Ti$_{7}$Sb (titanium antimonide) in I4/mmm; GGA-PBEsol; density of states within about 0.2 eV of the Fermi level 1.350 states/eV per atom
Cu$_{3}$NiTe$_{4}$ (copper nickel telluride) in P$\bar{4}$3m, fixed Cu$_{3}$ZnTe$_{4}$ cell; GGA-PBEsol; density of states within about 0.2 eV of the Fermi level 0.636 states/eV per atom
Ti2Co4GaAl in P4/mmm; OFR2; density of states within about 0.2 eV of the Fermi level 0.353 states/eV per atom; spin polarisation near the Fermi level 92.96 %; largest spin moment on one atom 0.689 μB
PtAgF6 in R-3, at 4 GPa; GGA-PBEsol (remark: doubtful: a missing or small moment may come from starting with too little spin, or none); density of states within about 0.2 eV of the Fermi level 0.922 states/eV per atom
TiPtTe$_{4}$ (titanium platinum telluride) in P2/m; rev-vdW-DF2; density of states within about 0.2 eV of the Fermi level 0.646 states/eV per atom
CeNi2In in Fm-3m, on the lattice of CeAu2In; DFT-LDA; density of states within about 0.2 eV of the Fermi level 1.751 states/eV per atom; mean Fermi velocity 2.167 10⁵ m/s; largest spin moment on one atom 0.000 μB
intermetallic MoCoFe$_{2}$ in P4/mmm; r²SCAN (remark: doubtful); density of states within about 0.2 eV of the Fermi level 0.731 states/eV per atom; mean Fermi velocity 3.315 10⁵ m/s; spin polarisation near the Fermi level -22.77 %; largest spin moment on one atom 2.311 μB
intermetallic NbNi in Pmma, uniaxially strained by +2.4% along [001]; DFT-LDA; density of states within about 0.2 eV of the Fermi level 1.058 states/eV per atom; mean Fermi velocity 3.031 10⁵ m/s
intermetallic Mn$_{2}$In$_{3}$ in P4/m; HISS (remark: not the ground state); density of states within about 0.2 eV of the Fermi level 0.310 states/eV per atom; spin polarisation near the Fermi level -9.94 %; largest spin moment on one atom 4.598 μB
ScZr4In in Cmmm; HSE; density of states within about 0.2 eV of the Fermi level 0.618 states/eV per atom
TaAg8 in I4/mmm; AM05; density of states within about 0.2 eV of the Fermi level 0.608 states/eV per atom
Mn$_{6}$ZnGe (manganese zinc germanide) in P$\bar{6}$m2; GGA-PBEsol; density of states within about 0.2 eV of the Fermi level 1.411 states/eV per atom; spin polarisation near the Fermi level 53.30 %; largest spin moment on one atom 1.162 μB